Calculations on the complex formed by substitutional N on the O site and an interstitial H atom in hafnon (hafnium silicate) (charge +1, spin 1/2, about C1 symmetry, nucleus: N with 1 H at 1.03 Å, 1 Si at 1.75 Å and 2 Hf at 2.23 to 2.69 Å, part of the defect and with the most spin) with DD-PBE0 on HSE06 geometries (remark: this charge is never the stable one) yield a ¹⁴N Fermi contact hyperfine constant of 25.5 MHz, a ¹⁴N anisotropic hyperfine constant b (A∥ = a + 2b) of 38.4 MHz, a ¹⁴N nuclear quadrupole coupling constant of 4.69 MHz and a net unpaired spin inside the atomic Voronoi polyhedron of 0.742 electrons.
Calculations on an O atom (bonded to 3 In and 1 Zn; 2.63 Å from the defect) at an O vacancy holding one H (charge +1; as H on metal; the missing O was bonded to 4 In; nearest metals In at 2.1 Å, In at 2.2 Å, In at 2.2 Å, In at 2.4 Å and Zn at 3.5 Å) in amorphous InZnO_x (In/Zn = 1/1) with r²SCAN (remark: not checked against measurements; a learned potential made the glass; without the cell's charged background, about 0.2 eV higher per unit of positive charge; with the core hole its sign may differ) yield a ΔE_B(O 1s, initial state) with respect to the pristine-film O average of 0.28 eV and an initial-state O 1s core-level shift (CLS) from the same atom's binding energy in the pristine structure of 0.04 eV.
With r²SCAN, we obtain for SnO2 (P42/mnm) with Pb on 4.17% of the Sn sites (1.1×10²¹ cm⁻³) (periodic array of neutral dopants, at the undoped r2SCAN lattice, no spin-orbit coupling) (remark: not checked against measurements) a dopant-induced VB edge shift (host-core reference) of -0.012 eV, a retained spectral weight at the valence band maximum (VBM) of 100 %, a lead character of the valence band edge of 0.0 %, a ΔE_CBM (doped minus undoped, host cores aligned) of -0.126 eV, a fraction of spectral weight preserved at the conduction band edge of 96 % and a percentage contribution of lead to the conduction band minimum (CBM) of 7.4 %.
With LAK + Boltzmann transport with a constant mean free path, we obtain for tetragonal Ca2Cu6P5 in I4/mmm (r2SCAN-optimized geometry) (remark: the same calculation in r2SCAN missed its lab check) an effective carrier density derived from the magnitude of the averaged Hall coefficient at 295 K of 0.479 ×10²² cm⁻³ and a Hall mobility per nm of mean free path at 295 K of 3.81 cm2/V·s.
With LDA + Kubo-Greenwood on PBEsol geometries, we obtain for randomly placed Al atoms on Au sites in AuAl in P21/m (6.0 per 100 lattice sites, or 12% of the Au sites, atoms at rest, averaged over directions) (remark: not checked against measurements; the perfect host distorts too; a cell changed shape, which a film might not allow) a ρ_0 of 29.7 μΩ·cm and a specific residual resistivity of the defects ρ_0/c of 5.0 μΩ cm per % of sites.
Calculations on H_i in amorphous InGaZnO4 (number of atoms: 168, sample index: 5, Fermi level: CBM, reference: ½H2) with DD-PBE0 (remark: a learned potential made the glass; not checked against measurements) yield an E_form (q = +1, most stable site) of -0.58 eV and a minimum E_form over sites (q = -1, non-hydride structures omitted at q = -1) of 0.13 eV.
Calculations on the reaction Rh(cod)(Cp)* → Rh(cyclo[CH2CH2CHCHCH2CHCHCH])(Cp)* + H* on Rh(111) precovered with 3.8 NH per nm² (1.57 nm² cell, cod: 1,5-cyclooctadiene) with rev-vdW-DF2 (remark: this method missed its lab check on clean surfaces' barriers; it binds differently on the clean surface) yield a coverage-induced shift of the transition-state energy from its clean-surface value, both relative to the gas phase of 0.37 eV.
Calculations on an isolated neutral Ta–Pt atom pair (lowest state found, referenced to the free atoms) with scalar-relativistic PBE0 (remark: not checked against measurements; lacks spin-orbit coupling, which matters here) yield an interatomic potential at 1.1 Å of 175.2 eV, an interatomic potential at 1.2 Å of 106.5 eV, an interatomic potential at 1.3 Å of 64.24 eV, an interatomic potential at 1.4 Å of 37.82 eV, an interatomic potential at 1.5 Å of 21.16 eV and an interatomic potential at 1.6 Å of 10.71 eV.